DFT results

| Compound | Case | Functional | Remark | Minimum pseudocubic lattice parameter [Å] | Intermediate pseudo-cubic cell parameter [Å] | Longest edge of the pseudocubic cell [Å] |
|---|---|---|---|---|---|---|
| antipolar orthorhombic (Pbca) ZrO2 with Al on 3.12% of the cation sites and H on 1.56% of the anion sites | stress-free, one quasi-random Zr31AlO63H cell | DFT (PBEsol) | not checked against measurements | 5.012 | 5.055 | 5.232 |
| antipolar orthorhombic Pbca HfO2 with a scandium cation fraction of 6.25% and a compensating oxygen-vacancy concentration of 1.56% of O sites | clamped to the polar phase's (111) plane at +1% biaxial strain, in its own lowest orientation, one quasi-random Hf30Sc2O63 cell | DFT (LDA) | not checked against measurements | 4.982 | 5.025 | 5.202 |
| antipolar orthorhombic Pbca ZrO2 with cation fractions of 6.25% aluminum and 3.12% tungsten | stress-free, one quasi-random Zr29Al2WO64 cell | DFT (PBEsol) | not checked against measurements | 4.992 | 5.052 | 5.218 |
| Si-substituted Hf0.25Zr0.75O2 with the tetragonal P42/nmc structure and an Si cation fraction of 3.12% | stress-free, one quasi-random Zr24Hf7SiO64 cell | hybrid DFT (HSE06) | not checked against measurements | 5.063 | 5.063 | 5.197 |
| Ca:HfO2, tetragonal P42/nmc, 3.12% cation-site substitution with 1.56% compensating and 3.12% additional uncompensated O-site vacancies | stress-free, one quasi-random Hf31CaO61 cell | DFT (LDA) | not checked against measurements; the tetragonal cell is distorted, and is tetragonal only on average | 5.014 | 5.022 | 5.091 |
| non-polar orthorhombic (Pbcn) ZrO2 with S on 6.25% of the anion sites | stress-free, Zr32O60S4 cell | DFT (PBEsol) | not checked against measurements | 5.076 | 5.241 | 5.644 |
| tetragonal (P42/nmc) ZrO2 with Sc on 3.12% of the cation sites and H on 1.56% of the anion sites | stress-free, one quasi-random Zr31ScO63H cell | hybrid DFT (HSE06) | not checked against measurements | 5.072 | 5.072 | 5.194 |
| polar orthorhombic (Pca21) ZrO2 with La on 6.25% of the cation sites and compensating vacancies on 1.56% of the O sites | clamped to the polar phase's (111) plane at +3% biaxial strain, in its own lowest orientation, one quasi-random Zr30La2O63 cell | DFT (r2SCAN) | not checked against measurements | 5.167 | 5.225 | 5.317 |
| tetragonal ZrO2:La,Mo (P42/nmc, 12.5% La and 6.25% Mo relative to all cations) | stress-free, one quasi-random Zr26La4Mo2O64 cell | hybrid DFT (HSE06) | not checked against measurements; the tetragonal cell is distorted, and is tetragonal only on average | 5.160 | 5.162 | 5.340 |
| antipolar orthorhombic (Pbca) Hf0.5Zr0.5O2 with Ba on 3.12% of the cation sites and compensating vacancies on 1.56% of the O sites | clamped to the polar phase's (111) plane at +1% biaxial strain, in its own lowest orientation, one quasi-random Zr16Hf15BaO63 cell | DFT (LDA) | not checked against measurements | 5.009 | 5.068 | 5.238 |
| non-polar orthorhombic (Pbcn) HfO2 with Ca on 6.25% of the cation sites and Nb on 12.5% of the cation sites | stress-free, one quasi-random Hf26Nb4Ca2O64 cell | DFT (r2SCAN) | not checked against measurements | 4.912 | 5.221 | 5.727 |
| lutetium-doped tetragonal HfO2 (space group P42/nmc) with Lu on 6.25% of its cation sites and compensating vacancies on 1.56% of its O sites | clamped to the polar phase's (111) plane at -2% biaxial strain, in its own lowest orientation, one quasi-random Hf30Lu2O63 cell | DFT (PBEsol) | not checked against measurements; the tetragonal cell is distorted, and is tetragonal only on average | 5.067 | 5.081 | 5.200 |